Simulation summary

crystal & symmetry & theory & result \\
\hline
Sc$_{2}$PTe & R3m & r²SCAN & electron occupation of the 5p subshell per tellurium atom 4.6; occupied Te 5p band center relative to the Fermi level -3.55 eV \\
Tl$_{2}$PbHfS$_{4}$ & C2/c & r2SCAN+rVV10 & electron occupation of the 5d subshell per hafnium atom 2.6; electron occupation of the 3p subshell per sulfur atom 4.7; normalized first moment of the occupied S 3p projected density of states about the VBM -2.75 eV \\
Ti2Mo4In3C3 & C2/c & r²SCAN & electron occupation of the 3d subshell per titanium atom 2.9; occupied Ti 3d band center relative to the Fermi level -2.68 eV; electron occupation of the 4d subshell per molybdenum atom 5.2; occupied Mo 4d band center relative to the Fermi level -3.26 eV; electron occupation of the 5s subshell per indium atom 1.1; occupied In 5s band center relative to the Fermi level -6.14 eV \\
Y$_{4}$Ag$_{2}$In$_{5}$ & P2/m & r²SCAN & electron occupation of the 5p subshell per indium atom 2.2; occupied In 5p band center relative to the Fermi level -2.35 eV \\
Pt$_{7}$ZnBi$_{2}$P$_{2}$ & I4/mmm & r²SCAN & electron occupation of the 5d subshell per platinum atom 8.9; occupied Pt 5d band center relative to the Fermi level -3.42 eV; electron occupation of the 3d subshell per zinc atom 10; occupied Zn 3d band center relative to the Fermi level -6.92 eV; electron occupation of the 6s subshell per bismuth atom 1.9; occupied Bi 6s band center relative to the Fermi level -10.99 eV \\
Cs3Sr2F7 & I4/mmm & r²SCAN & electron occupation of the 5p subshell per cesium atom 5.9; normalized first moment of the occupied Cs 5p projected density of states about the VBM -5.05 eV; electron occupation of the 2p subshell per fluorine atom 5.8; normalized first moment of the occupied F 2p projected density of states about the VBM -0.66 eV \\
RuAuAl$_{2}$ & P4/mmm & r²SCAN & electron occupation of the 4d subshell per ruthenium atom 7.7; occupied Ru 4d band center relative to the Fermi level -3.01 eV; electron occupation of the 5d subshell per gold atom 9.6; occupied Au 5d band center relative to the Fermi level -6.24 eV; electron occupation of the 3p subshell per aluminum atom 2.2; occupied Al 3p band center relative to the Fermi level -4.93 eV \\
Co3OF5 & P-1 & r2SCAN+U & electron occupation of the 3d subshell per cobalt atom 7.0; normalized first moment of the occupied Co 3d projected density of states about the VBM -3.05 eV; electron occupation of the 2p subshell per oxygen atom 5.0; normalized first moment of the occupied O 2p projected density of states about the VBM -2.89 eV; electron occupation of the 2p subshell per fluorine atom 5.7; normalized first moment of the occupied F 2p projected density of states about the VBM -4.46 eV \\
SrAuZn & C2/m & r²SCAN & electron occupation of the 5d subshell per gold atom 9.8; occupied Au 5d band center relative to the Fermi level -4.70 eV; electron occupation of the 3d subshell per zinc atom 10; occupied Zn 3d band center relative to the Fermi level -7.48 eV \\
Gd$_{6}$FeBi$_{2}$ & P-62m & r2SCAN+rVV10 & electron occupation of the 5d subshell per gadolinium atom 2.2; occupied Gd 5d band center relative to the Fermi level -1.76 eV; electron occupation of the 4f subshell per gadolinium atom 7.0; occupied Gd 4f band center relative to the Fermi level -5.68 eV; electron occupation of the 3d subshell per iron atom 6.6; occupied Fe 3d band center relative to the Fermi level -2.64 eV \\
Tl-2212 (Tl$_{2}$Ba$_{2}$CaCu$_{2}$O$_{8}$) & - & r2SCAN+U & electron occupation of the 3d subshell per copper atom 9.2; normalized first moment of the occupied Cu 3d projected density of states about the VBM -4.04 eV; electron occupation of the 2p subshell per oxygen atom 5.1; normalized first moment of the occupied O 2p projected density of states about the VBM -3.07 eV \\
EuTiV$_{2}$O$_{8}$ & C2 & r²SCAN & electron occupation of the 3d subshell per vanadium atom 2.9; occupied V 3d band center relative to the Fermi level -6.06 eV; electron occupation of the 2p subshell per oxygen atom 4.8; occupied O 2p band center relative to the Fermi level -5.15 eV \\